Simulation summary

crystal	space group	system	functional	remark	defect formation energy [eV]
ScTiCu4Al2	P4/mmm	neutral Sc_Cu defect, 32-atom cell, from the pure elements	HSE06	doubtful: it includes the strain energy of another functional's geometry	2.3
Cd2Zn5S6Te	R3m	neutral Cu interstitial, 42-atom cell, from the pure elements	HSE06	doubtful: it includes the strain energy of another functional's geometry	2.5
Mg4Pt2PdAg	R-3m	neutral Pd_Mg defect (14-fold site), 32-atom cell, from the pure elements	BEEF-vdW	doubtful: it includes the strain energy of another functional's geometry	0.9
Ca2IrCuN	P4/mmm	neutral Cu_i defect, 30-atom cell, from the pure elements	HSE06	doubtful: it includes the strain energy of another functional's geometry	1.2
ScPt2Zn	P63/mmc	neutral Sc_i defect, 32-atom cell, from the pure elements	SCAN+rVV10	doubtful: it includes the strain energy of another functional's geometry	-1.9
Ni2H	P-3m1	neutral H vacancy, 27-atom cell, Ni-rich	OFR2	doubtful: it includes the strain energy of another functional's geometry	0.3
TiVInC	P63mc	neutral Ti_i defect, 32-atom cell, from the pure elements	LDA	doubtful: it includes the strain energy of another functional's geometry	4.3
PdCuAl2	P4/mmm	neutral Cu_Al defect, 32-atom cell, from the pure elements	r2SCAN	doubtful	0.4
Hf4MoPd3	P4/mmm	neutral Hf_Mo defect, 32-atom cell, from the pure elements	r²SCAN+SOC	doubtful: it includes the strain energy of another functional's geometry	0.9
Ga3Al2N2P3	Cm	neutral V_Ga defect (site 1 of 3), 30-atom cell, from the pure elements	LDA	doubtful: it includes the strain energy of another functional's geometry	3.7
Al2PAs	R3m	neutral As-on-P antisite (site 4 of 4), 48-atom cell, from the pure elements	SCAN+rVV10	doubtful: it includes the strain energy of another functional's geometry	0.3
Ga7P6As	R3	neutral Ga vacancy (site 2 of 3), 28-atom cell, from the pure elements	LDA	doubtful: it includes the strain energy of another functional's geometry	4.3
BaMg4Ge2Si	P4/mmm	neutral Ge_i defect, 32-atom cell, from the pure elements	LDA	doubtful: it includes the strain energy of another functional's geometry	0.7
Y3Mn2Ge7	P2/m	neutral Y-on-Mn antisite, 24-atom cell, from the pure elements	HSE06	doubtful: it includes the strain energy of another functional's geometry	-2.7
Fe2Pt9Zn	P4/mmm	neutral Pt_Zn defect, 48-atom cell, from the pure elements	PBEsol	-	1.4
Ba2VPO7	Cm	neutral O_i defect, 33-atom cell, from the pure elements	PBEsol	-	0.5
V2AlC MAX phase	P63/mmc	neutral antisite vanadium on the Al sublattice, 32-atom cell, from the pure elements	PET-OMAD-S (machine-learned potential)	-	1.1
Ti2SbS	R3m	neutral Sb interstitial, 52-atom cell, from the pure elements	r²SCAN+D3(BJ)-ATM	-	5.8
ordered Hf2Ga0.5Al0.5N	P-6m2	neutral Ga_Al defect, 32-atom cell, from the pure elements	PBEsol	-	-0.2
Zr7In	Fm-3m	neutral H_i defect, 32-atom cell, In-rich	LDA	doubtful: it includes the strain energy of another functional's geometry	-1.1
AuSn3Sb2	I4/mmm	neutral V_Sb defect, 30-atom cell, from the pure elements	HSE06	doubtful: it includes the strain energy of another functional's geometry	0.4
NbMoN2	P-6m2	neutral V_Nb defect, 36-atom cell, from the pure elements	r2SCAN	-	1.0
Ca4Pt3	R-3m	neutral V_Ca defect (5-fold site), 28-atom cell, Pt-rich	SevenNet-l3i5 (machine-learned potential)	-	0.5
Nb3Mo3Al2C4	P3m1	neutral V_Al defect (next to 6 Al and 6 Mo), 48-atom cell, from the pure elements	PBEsol	-	1.9